Computed values

the reaction SiH3CH3* → CH3* + SiH3* on Si-terminated CoSi2(111)
functional: rev-vdW-DF2
carbon-silicon distance in the activated complex (bond being broken): 2.39 Å
magnitude of the TS imaginary frequency with the slab atoms held fixed: 354 cm-1
net QTAIM charge on the adsorbate in the transition state: -0.12 e
ZPE correction to the forward barrier: -0.06 eV